DFT results

According to HSE06 ΔSCF on r2SCAN+rVV10 geometries, an N atom (bonded to H and 2 C, and to Hf of the surface; donating an H bond to O) of intact adsorbed HNEtMe on surface-hydroxylated m-HfO2(-111) (2.3 OH_t and 2.3 OH_br per nm²) (coverage 0.76 per nm²) (remark: not checked against measurements) has a core-level N 1s binding-energy shift (relative to N bonded to H and 2 C in gaseous HNEtMe) of -0.23 eV.
At the PBEsol ΔSCF on r2SCAN+rVV10 geometries level, an N atom (in C11H24HfN3, which has no bond to the surface; bonded to 2 C and Hf; one of 2 alike) of reacted HfCp(NMe2)3 (turned into C11H24HfN3 (with H from the slab, with no bond to the surface)) on O-terminated TiN(111) (1 ML of O on the sites of the next N layer, with H on one third of the O atoms) (coverage 0.62 per nm²) (remark: not checked against measurements; an idealized termination; other products may be lower; the hole is probably overscreened in this small cell; a charge-transfer final state, so the main line may lie higher) shows a core-level N 1s binding-energy shift (relative to N bonded to 2 C and Hf in gaseous HfCp(NMe2)3, a mean over 3 such atoms, after adding the adsorbate-free surface's work function) of 0.26 eV.
According to HSE06 ΔSCF on r2SCAN+rVV10 geometries, an N atom (in a molecule with no bond to the surface; bonded to 2 C and Mo; accepting an H bond from N; one of 2 alike) of intact adsorbed Mo(NtBu)2(NMe2)2 on Si3N4(0001) (β phase, NH2: 6.0 nm⁻², NH: 6.0 nm⁻²) (coverage 0.67 per nm²) (remark: not checked against measurements) has a core-level N 1s binding-energy shift (relative to N bonded to 2 C and Mo in gaseous Mo(NtBu)2(NMe2)2) of -0.57 eV.
According to PBEsol ΔSCF on r2SCAN+rVV10 geometries, an N atom (in C10H26MoN3O; bonded to 2 C and Mo) of the adsorbed product of the step O-Mo(NtBu)2(NMe2)* + H2O → O-Mo(NtBu)(NHtBu)(NMe2)(OH)* (earlier: Mo(NtBu)2(NMe2)2 binds at O-H and loses NMe2 as HNMe2) on α-cristobalite SiO2 (101) with silanol number αOH = 4.9 nm⁻² (single silanols) (coverage 0.61 per nm²) (remark: not checked against measurements; the product may have lower forms) has a core-level N 1s binding-energy shift (relative to N bonded to 2 C and Mo in gaseous Mo(NtBu)2(NMe2)2) of 1.11 eV.
According to PBEsol ΔSCF on r2SCAN geometries, O on N's site next to Si on B's site in h-BN (P63/mmc) (at the measured lattice, charge -2, atom: N with 2 B at 1.42 to 1.43 Å and 1 Si at 1.79 Å, 1.6 Å from the defect) (remark: such values missed their lab check) has a core-level N 1s binding-energy shift (relative to the perfect crystal) of -2.00 eV.
At the PBEsol ΔSCF on r2SCAN+rVV10 geometries level, an N atom (in C8H20N2OTa; bonded to 2 C and Ta) of the adsorbed product of the step O-Ta(NtBu)(NEt2)2* + H2O → O-Ta(NtBu)(NEt2)(OH)* + HNEt2 (earlier: Ta(NtBu)(NEt2)3 binds at O-H and loses NEt2 as HNEt2) on am-Ta2O5 with a surface OH concentration of 4.7 per nm² (coverage 0.79 per nm²) (remark: not checked against measurements; one small patch, and a learned potential made the glass; the surface is metastable, as it has a lower form; the product may have lower forms) shows a core-level N 1s binding-energy shift (relative to N bonded to 2 C and Ta in gaseous Ta(NtBu)(NEt2)3) of 0.05 eV.
At the HSE06 ΔSCF level, an N atom (bonded to 1 H at 1.00 Å and 3 Ga at 1.96 Å; bonded to the added H; 3.9 Å into the GaN from the interface at the Ga face (0001) of GaN) at interstitial H (charge +1; 5.0 Å into the GaN from the interface at the Ga face (0001) of GaN) in a stack of Al0.25Ga0.75N/GaN(0001) with the Al0.25Ga0.75N coherently strained to the substrate (remark: atoms' shifts narrowly missed their lab check; one small model of the interface; the alloy is an ordered stand-in) shows a core-level N 1s binding-energy shift (relative to the same atom without the defect) of 1.26 eV.
According to r2SCAN ΔSCF on HSE06 geometries, an N atom (bonded to 1 Si at 1.76 Å and 3 Ga at 1.92 to 2.02 Å; 2.0 Å from the defect's centre; 0.9 Å into the GaN from the interface) at a Ga dangling bond (backed by three N) (charge 0; spin moment 1 μB; 0.6 Å into the GaN from the interface) in a stack of SiO2/GaN(1-100) (remark: atoms' shifts narrowly missed their lab check; one small model of the interface; the mean of any spin-split line) has a core-level N 1s binding-energy shift (relative to the same atom without the defect) of -0.08 eV.
According to r2SCAN ΔSCF on r2SCAN+rVV10 geometries, an N atom (bonded to 2 C and Hf; one of 2 alike) of intact adsorbed HfCp(NMe2)3 on Ru(0001) surface with a 1/4 ML p(2×2) oxygen adlayer in hcp hollow sites (coverage 0.99 per nm²) (remark: not checked against measurements; the hole is probably overscreened in this small cell) has a core-level N 1s binding-energy shift (relative to N bonded to 2 C and Hf in gaseous HfCp(NMe2)3, a mean over 3 such atoms, after adding the adsorbate-free surface's work function) of 0.04 eV and a final-state (screening) part of the N 1s shift (relative to N bonded to 2 C and Hf in gaseous HfCp(NMe2)3, a mean over 3 such atoms, after adding the adsorbate-free surface's work function) of -1.51 eV.
At the HSE06 ΔSCF level, an N atom (bonded to 3 Si at 1.80 to 1.81 Å; 3.2 Å from the defect's centre; 1.0 Å into the 4H-SiC from the interface at the C face (000-1) of 4H-SiC) at interstitial H (charge -1; 0.2 Å into the amorphous SiO2 from the interface at the C face (000-1) of 4H-SiC) in a stack of nitrogen-containing SiO2 on the ±(0001) surfaces of 4H-SiC (remark: atoms' shifts narrowly missed their lab check; one small model of the interface; atoms move off their sites) shows a core-level N 1s binding-energy shift (relative to the same atom without the defect) of -0.38 eV.
At the r2SCAN ΔSCF on HSE06 geometries level, an N atom (bonded to 3 Ga at 1.84 to 1.86 Å; 0.0 Å from the defect's centre; 0.8 Å into the GaN from the interface at the N face (000-1) of GaN) at an N dangling bond (backed by three Ga) (charge -1; 0.8 Å into the GaN from the interface at the N face (000-1) of GaN) in a stack of Si3N4 on polar-face GaN (remark: atoms' shifts narrowly missed their lab check; one small model of the interface) shows a core-level N 1s binding-energy shift (relative to the mean line inside the GaN without the defect) of -1.61 eV.
According to PBEsol ΔSCF on r2SCAN+rVV10 geometries, an N atom (bonded to 2 C and Si, and to Si of the surface) of intact adsorbed SiH3(NMe2) on clean (010)-oriented NiSi surface (Pnma convention, b shorter than a and c) (coverage 0.89 per nm²) (remark: not checked against measurements; the thin slab distorts; the surface is metastable, as it has a lower form) has a core-level N 1s binding-energy shift (relative to N bonded to 2 C and Si in gaseous SiH3(NMe2), after adding the adsorbate-free surface's work function) of 0.43 eV.
At the PBEsol ΔSCF on HSE06 geometries level, an N atom (bonded to 2 Si at 1.72 to 1.76 Å and 1 Ga at 1.97 Å; 0.0 Å from the defect's centre; 1.3 Å into the amorphous Si3N4 from the interface at the metal face (0001) of Al0.25Ga0.75N) at an N dangling bond (backed by two Si and one Ga) (charge +1; 1.3 Å into the amorphous Si3N4 from the interface at the metal face (0001) of Al0.25Ga0.75N) in a stack of Si3N4 on polar-face Al0.25Ga0.75N (remark: atoms' shifts narrowly missed their lab check; one small model of the interface; includes a wider rearrangement of the stack) shows a core-level N 1s binding-energy shift (relative to the same atom without the defect) of -0.94 eV, an initial-state part of the N 1s shift (relative to the same atom without the defect) of -0.69 eV and a final-state (screening) part of the N 1s shift (relative to the same atom without the defect) of -0.25 eV.
According to PBEsol ΔSCF on HSE06 geometries, an N atom (bonded to 3 Si at 1.72 to 1.76 Å; 3.4 Å from the defect's centre; 3.9 Å into the amorphous Si4O5N2 from the interface) at an N dangling bond (backed by two Si) with added F (charge 0; 3.7 Å into the amorphous Si4O5N2 from the interface) in a stack of Si4O5N2/Si(001) interface (remark: atoms' shifts narrowly missed their lab check; one small model of the interface) has a core-level N 1s binding-energy shift (relative to the same atom without the defect) of 0.25 eV, an initial-state part of the N 1s shift (relative to the same atom without the defect) of 0.27 eV and a final-state (screening) part of the N 1s shift (relative to the same atom without the defect) of -0.02 eV.
According to r2SCAN ΔSCF, the Si_Ga–Be_Ga center in alpha-gallium mononitride (charge 0, atom: N with 1 Si at 1.75 Å, 2 Ga at 1.98 Å and 1 Be at 2.02 Å, 1.8 Å from the defect) (remark: such values missed their lab check) has a core-level N 1s binding-energy shift (relative to the perfect crystal) of 0.01 eV, an initial-state part of the N 1s shift (relative to the perfect crystal) of -0.16 eV and a final-state (screening) part of the N 1s shift (relative to the perfect crystal) of 0.17 eV.
At the PBEsol ΔSCF on r2SCAN+rVV10 geometries level, an N atom (in C9H17N2Zr; bonded to 2 C and Zr) of reacted ZrCp(NMe2)3 (split into C9H17N2Zr (on Mo and O) and C2H6N (on Mo)) on Mo(110)-(2×1)-O (θ = 1/2, 3-fold hollow sites) (coverage 0.89 per nm²) (remark: not checked against measurements; other products may be lower) shows a core-level N 1s binding-energy shift (relative to N bonded to 2 C and Zr in gaseous ZrCp(NMe2)3, a mean over 3 such atoms, after adding the adsorbate-free surface's work function) of 0.23 eV.